With PET-OMAD-S (machine-learned potential), we obtain for SrMgCu₂P₂ (C2/m, no. 12) an atomic volume of 17 Å^3/atom. Calculations on Mg₆CoNiAu₄ (I4/mmm, no. 139) with r²SCAN (remark: doubtful: the cells may be in different spin or electronic states, so their differences needn't come from the stated change) yield an atomic volume of 16 Å^3/atom.